Calculated properties

| Formula | Symmetry | Functional | Energy of formation [eV/atom] |
|---|---|---|---|
| cubic intermetallic NiAu7 | Fm-3m | PBEsol | 0.05 |
| orthorhombic niobium indium boride (Nb2InB2) | Cmmm | r²SCAN+SOC | -0.46 |
| orthorhombic ordered AgAuTe0.5Se0.5 | Cmm2 | rVV10 | -0.01 |
| monoclinic ordered Sn0.25Si0.25Ge0.5 | Pm | HSE06 | 0.09 |
| ZrMoGe2Si2 | C2/m | PBEsol | -0.40 |
| In2BiSbS4 | P2/m | LDA | -0.40 |
| trigonal scandium tin carbide (Sc6Sn2C) | P-3m1 | MACE-MPA-0 (machine-learned potential) | -0.61 |
| trigonal intermetallic Mg6Cu2Pd | P-3m1 | PBEsol | -0.15 |